First-principles data

1. orthorhombic AuO2Ru (Cmc21, No. 36): r²SCAN maximum local magnetic moment 0.89 μB, magnetization 0.00 T, absolute value of the spin polarization at EF 0.00 %
2. Ni2GeO4 (Fd-3m): r²SCAN maximum local magnetic moment 1.65 μB, magnetization 0.00 T, min(E_non-FM) − EFM -5 meV per magnetic atom [expt.: ordered moment = 2.2 μB (spinel, for Ni, neutron diffraction)]
3. Gd2SnO4 (P21/c): r²SCAN+rVV10 (remark: the magnetic order is undecided) maximum local magnetic moment 6.86 μB, magnetization 0.00 T, min(E_non-FM) − EFM -3 meV per magnetic atom
4. monoclinic Ag2MnSSe3 (Pc, No. 7): r²SCAN+rVV10 maximum local magnetic moment 4.15 μB, magnetization 0.00 T, absolute value of the spin polarization at EF 0.00 %, min(E_non-FM) − EFM -153 meV per magnetic atom